DFT results

Q: What does DFT-r2SCAN give for ScMnSb in P-62m?
A: The site magnetic moment (max.) is 3.68 Bohr magnetons, the spontaneous magnetization is 0.57 T, the modulus of the electron spin polarization P(E<sub>F</sub>) is 88 % and the energy of the lowest non-ferromagnetic order relative to the ferromagnetic state is 60 meV per magnetic atom.

Q: What does r2SCAN+rVV10 give for orthorhombic ThMn<sub>2</sub>BiN in Cmcm, No. 63?
A: The crystal density is 9.19 g cm⁻³, the formation energy ΔE<sub>cp</sub> relative to the most competing phases is 31 meV per atom, the cohesive energy (E<sub>coh</sub>) is 4.98 eV/atom and the N(E<sub>F</sub>) is 0.38 per eV per atom.

Task: estimate the r2SCAN+rVV10 result for triclinic BaSi<sub>3</sub>P<sub>2</sub>S<sub>4</sub> in P1, No. 1.
Answer: calculated energy band gap 1.56 eV

Q: What does DFT-HSE06 give for tetragonal KScTe<sub>4</sub> in P4/nbm, No. 125?
A: The calculated minimum direct band gap is 1.24 eV.

Task: estimate the DFT-r2SCAN result for tetragonal LaAu<sub>2</sub>InSi in I4mm, No. 107.
Answer: formation energy per atom -0.65 eV/atom

Task: estimate the DFT-r2SCAN result for cubic Li<sub>3</sub>TaTe<sub>4</sub> in P-43m, No. 215.
Answer: formation energy per atom -0.80 eV/atom

Task: estimate the r2SCAN+rVV10 result for tetragonal CsSrAs in P4/nmm, No. 129.
Answer: crystal density 4.04 g cm⁻³, formation energy ΔE<sub>cp</sub> relative to the most competing phases -60 meV per atom and cohesive energy (E<sub>coh</sub>) 2.95 eV/atom

Task: estimate the DFT-r2SCAN result for monoclinic TlCu<sub>3</sub>Te<sub>2</sub> in C2/m, No. 12.
Answer: net spin moment 0.00 μ_B/atom

Q: What does DFT-r2SCAN give for orthorhombic Y<sub>2</sub>CoCH<sub>2</sub> in Immm, No. 71?
A: The net spin moment is 0.00 μ_B/atom.

Q: What does r2SCAN+rVV10 give for MnNi6GeTe in Amm2?
A: The site magnetic moment (max.) is 3.56 Bohr magnetons, the spontaneous magnetization is 0.01 T, the modulus of the electron spin polarization P(E<sub>F</sub>) is 29 % and the energy of the lowest non-ferromagnetic order relative to the ferromagnetic state is -107 meV per magnetic atom.

Q: What does DFT-HSE06 give for monoclinic KNaTiO<sub>3</sub> in C2/c, No. 15?
A: The net spin moment is 0.00 μ_B/atom.

Q: What does DFT-r2SCAN give for rhombohedral NaZnScF<sub>6</sub> in R3, No. 146?
A: The formation energy per atom is -3.40 eV/atom.

Task: estimate the PBEsol+DMFT at 1200 K with U = 7 eV, no U on the anions and a fixed double counting, paramagnetic result for cubic Ni<sub>7</sub>O<sub>8</sub> in Fm-3m, No. 225 (u: 7.0, double counting: fixed, kelvin: 1200).
Answer: largest screened local moment along one axis from paramagnetic DMFT 1.5 Bohr magnetons and largest equal-time local moment along one axis in DMFT 1.63 Bohr magnetons

Task: estimate the DD-r2SCANH with spin-orbit coupling result for Sr3SiO5 in I4/mcm.
Answer: calculated energy band gap 7.20 eV

Q: What does DFT-r2SCAN give for monoclinic ordered Cs<sub>0.5</sub>Na<sub>0.5</sub>FeS<sub>2</sub> in P2<sub>1</sub>, No. 4?
A: The net spin moment is 0.00 μ_B/atom.

Task: estimate the r2SCAN+rVV10 result for cubic GeF<sub>4</sub> (germanium(IV) fluoride) in I-43m, No. 217.
Answer: crystal density 3.38 g cm⁻³, formation energy ΔE<sub>cp</sub> relative to the most competing phases 36 meV per atom and cohesive energy (E<sub>coh</sub>) 4.03 eV/atom
Experimentally, it has a density of 3.148 g/cm³ (solid).

Q: What does r2SCAN+rVV10 give for orthorhombic SiO(OH)F in P2<sub>1</sub>2<sub>1</sub>2<sub>1</sub>, No. 19?
A: The volume is 11.8 Å3/atom.

Q: What does DFT-HSE06 give for hexagonal NaZnSb (sodium zinc antimonide) in P6<sub>3</sub>mc, No. 186?
A: The calculated minimum direct band gap is 0.61 eV, the crystal density is 5.09 g cm⁻³ and the formation energy ΔE<sub>cp</sub> relative to the most competing phases is 12 meV per atom.

Task: estimate the DFT-r2SCAN result for Cs4CdSe3 in P-6.
Answer: crystal density 4.37 g cm⁻³, formation energy ΔE<sub>cp</sub> relative to the most competing phases 80 meV per atom and cohesive energy (E<sub>coh</sub>) 2.60 eV/atom

Q: What does r2SCAN+rVV10 give for rhombohedral Ca<sub>2</sub>Bi<sub>2</sub>TeCl<sub>5</sub> in R3m, No. 160?
A: The crystal density is 4.44 g cm⁻³ and the cohesive energy (E<sub>coh</sub>) is 3.73 eV/atom.

Task: estimate the r2SCAN+rVV10 result for rhombohedral IrSiTe<sub>3</sub> in R-3, No. 148.
Answer: formation energy per atom -0.23 eV/atom

Q: What does DFT-r2SCAN give for ZnTc2O6 in P42/mnm?
A: The calculated energy band gap is 0.28 eV.

Q: What does DFT-PBEsol give for calcite-type vanadium borate?
A: The frontier d-electron bandwidth W is 1.21 eV, the largest hopping integral in the frontier d bands is 0.157 eV and the spread in frontier d-orbital energies ε<sub>d</sub> is 0.16 eV.

Task: estimate the DFT-r2SCAN result for cubic NaMn<sub>2</sub>AcO<sub>6</sub> in Fm-3m, No. 225.
Answer: modulus of rigidity 118.7 GPa and modulus of elasticity 297 GPa